| compound | space group | theory | remark | result |
|---|---|---|---|---|
| Y3In2Al2GaN8 | Cm | GGA-PBEsol | - | mean nearest-neighbour (NN) distance of aluminum for a coordination number of 5 2.138 angstrom; mean nearest-neighbour (NN) distance of gallium for a coordination number of 5 2.158 angstrom |
| monoclinic Ga3AlIn2Sb6 | Cm, No. 8 | r²SCAN | doubtful: the cells may differ in a second way, such as a distortion that only some of them made, so their differences needn't come from the stated change | mean nearest-neighbour (NN) distance of aluminum for a coordination number of 5 2.825 angstrom |